First-principles data

Within harmonic transition-state theory on rev-vdW-DF2, the reaction Ru(CH2CHCH2)2(cod)* → Ru(cyclo[CCH2CH2CHCHCH2CH2CH])(CH2CHCH2)2* + H* on Ru(0001) precovered with 1.9 CH2CHCH2 per nm² (1.59 nm² cell, cod: 1,5-cyclooctadiene) (remark: this method missed its lab check on clean surfaces' barriers; the barrier may be too high, as the path starts above the reactants' lowest state; any barrier to entering the layer is left out; may be too fast, as any rise to the separated fragments isn't counted) is found to have a log10 of the reaction probability per collision from the gas (300 °C, if the layer doesn't block it) of -3.1.